First-principles data

Cs2TlPu3O12 (space group C2/m) | r2SCAN+U | calculated direct band gap 0.94 eV | calculated energy gap including spin-orbit interaction 0.83 eV
KBa4Cl10 (space group C2/m) | DFT-HSE06 | calculated direct band gap 2.09 eV
Cs3IO5 (space group Cmcm) | DFT-HSE06 | calculated direct band gap 3.98 eV | calculated energy gap including spin-orbit interaction 3.98 eV | calculated direct gap E$_{g}$,dir with spin-orbit coupling included 3.98 eV
ZnTiO3 (space group P-1) | DFT-r2SCAN | calculated direct band gap 3.69 eV; vs expt.: ZnTiO3 (R-3): band gap 3.1 eV